DFT results

formula & space group & case & method & remark & result & experiment \\
\hline
Al₂RuO₅ & No. 15 & - & r²SCAN & - & formation energy from the elements -2.44 eV per atom & - \\
K2NiF4-type Ca2GeO4 & I4/mmm & (110) surface & r²SCAN & - & γ_surf 1.08 J/m2 & - \\
NiFe₂O₄ & No. 51 & - & r2SCAN+U & - & incompressibility 192 GPa & NiFe2O4 (Fd-3m): bulk modulus 187.7 GPa (polycrystal, 298 K, adiabatic) \\
YMnTe₃ & No. 11 & - & r2SCAN+rVV10 & - & computed energy gap 0.00 eV & - \\
MnCu2 & P4/nmm & - & r²SCAN & - & site magnetic moment (max.) 3.70 Bohr magnetons; Js 0.00 T; spin polarization ratio at the Fermi energy (absolute value) 0.00 %; FM stabilisation energy against the most favourable competing order -192 meV per magnetic atom & - \\
CoGaAl & No. 160 & - & r²SCAN & - & magnetic moment 0.18 Bohr magnetons per atom & - \\
Mn₂WSi & No. 225 & (110) facet, without spin polarization & r²SCAN & - & γ_surf 3.09 J/m2 & - \\
Li₂FeF₄ & No. 63 & - & r2SCAN+U & - & incompressibility 77 GPa & - \\
InVO₃ & No. 221 & - & r²SCAN & the magnetic order is undecided & magnetic moment 0.23 Bohr magnetons per atom & - \\
Fe₄S₃ & No. 33 & - & r2SCAN+rVV10 & - & V/N 17.3 Å^3/atom & - \\
CaLaCo₂Ru₂ & No. 44 & - & GGA-PBEsol & - & V/N 16.6 Å^3/atom & - \\
SrHf₂CoP₄ & No. 12 & - & r²SCAN & - & V/N 19.6 Å^3/atom & - \\
YAlB₄ & No. 191 & (10-11) facet & r²SCAN & - & vacuum work function 3.42 eV & - \\
Ni3BiN & P63/mmc & - & r2SCAN+rVV10 & - & computed energy gap 0.00 eV & - \\
LiMnNiGe & F-43m & (210) surface & r²SCAN & - & vacuum work function 3.59 eV & - \\
Ca2MoO4 & Pbca & - & r2SCAN+U & - & formation energy from the elements -2.80 eV per atom & - \\
SrLaIn₄ & No. 44 & - & the RPA on formation and cohesion (on r2SCAN's orbitals) & from fcc In & energy of formation from the elements within the RPA -0.51 eV per atom & - \\
Zn₂TeSe & No. 122 & - & r2SCAN+rVV10 & - & theoretical density 5.57 g/cm^3; energy above the convex hull of competing phases 14 meV/atom; cohesive energy per atom 2.81 eV per atom & - \\
InGa2 & R-3m & - & PET-MAD, harmonic, on a structure that the potential relaxed and DFT didn't & - & minimum optical mode frequency at Γ from a machine-learning force field (MLFF, imaginary modes negative) 43 cm^-1; ω_max(Γ) (MLIP, no LO-TO splitting) 184 cm^-1; lowest phonon frequency at cell-doubling wavevectors from a machine-learning potential (negative if imaginary) 14 cm^-1; frequency of the most unstable phonon mode with a machine-learned interatomic potential (negative, or 0 if all modes are stable) 0 cm^-1; highest phonon frequency from a machine-learned interatomic potential 198 cm^-1; average vibrational frequency calculated with a machine-learned force field 106 cm^-1 & - \\
Fe₄N & No. 139 & - & GGA-PBEsol & - & site magnetic moment (max.) 2.92 Bohr magnetons; Js 1.84 T; spin polarization ratio at the Fermi energy (absolute value) 36 %; FM stabilisation energy against the most favourable competing order 18 meV per magnetic atom & Fe4N (γ' antiperovskite, Pm-3m): ordered moment 2.98 μB (for Fe, corner site Fe I); Fe4N (γ′, Pm-3m): saturation magnetisation 1.81 T \\
CuFeO₂ & No. 166 & - & r2SCAN+U & - & formation energy from the elements -1.27 eV per atom & CuFeO2 (hexagonal): formation enthalpy -513 kJ/mol, or -1.329 eV/atom (298 K) \\
beta-Co2As2O7 & C2/m & - & r2SCAN+U & - & computed energy gap 2.91 eV & - \\
Ni₄SeS₃ & No. 187 & - & r²SCAN & - & V/N 14.6 Å^3/atom & - \\
YMn₄Al₈ & No. 139 & - & r²SCAN & - & V/N 15.5 Å^3/atom & - \\